Computed values

HSE06 ΔSCF on r2SCAN+rVV10 geometries gives a surface Zn atom (bonded to 4 O, and to O of the adsorbate; 1.1 Å below the adsorbate-free surface's top heavy atom) beside reacted acetic acid (split into C2H3O2 (on Zn) and H (on O)) on hydroxylated wurtzite ZnO(0001) with a bridging OH density of 5.6 × 10¹⁴ cm⁻² (at a coverage of 0.92/nm²) (remark: the slab has an unscreened polarization field; the slab's own field lowers the top's lines by roughly 0.2 eV against the substrate's; other products may be lower) a Zn 2p3/2 BE shift from the substrate signal of 0.29 eV. HSE06 ΔSCF on r2SCAN+rVV10 geometries predicts that a surface Zn atom (bonded to 3 O, and to Br of the adsorbate; 1.5 Å below the adsorbate-free surface's top heavy atom; one of 2 alike) beside reacted HBr (split into Br (on Zn) and H (on O)) on clean amorphous InGaZnO₄ surface (at a coverage of 0.86/nm²) (remark: its lab check passed, but had no case like this; one small patch, and a learned potential made the glass; other products may be lower) has a Zn 2p3/2 BE shift from the substrate signal of 0.31 eV.